{"formula": "ZnNiGaO4", "sg": "C2/c", "xc": "r2SCAN+U and HSE06", "electronic permittivity": 4.79, "ionic permittivity": 5.33, "refractive index": 2.19, "birefringence": 0.209, "reflectance below the gap": 0.139, "electronic polarisability [Å³ per formula unit]": 9.42}
{"formula": "Ba3F12Sc2", "sg": "P4/mbm, #127", "xc": "r2SCAN", "electronic permittivity": 2.47, "ionic permittivity": 8.31, "refractive index": 1.57, "birefringence": 0.003, "reflectance below the gap": 0.049, "electronic polarisability [Å³ per formula unit]": 19.7}
{"formula": "BF4In", "sg": "Pnma, #62", "xc": "r2SCAN", "electronic permittivity": 2.49, "refractive index": 1.58, "birefringence": 0.004, "reflectance below the gap": 0.050, "electronic polarisability [Å³ per formula unit]": 7.33, "highest polar longitudinal frequency [cm-1]": 1143}
{"formula": "C2H6KN4O4P", "sg": "Fdd2", "xc": "HSE06", "electronic permittivity": 2.50, "refractive index": 1.58, "birefringence": 0.124, "reflectance below the gap": 0.051, "electronic polarisability [Å³ per formula unit]": 14.0}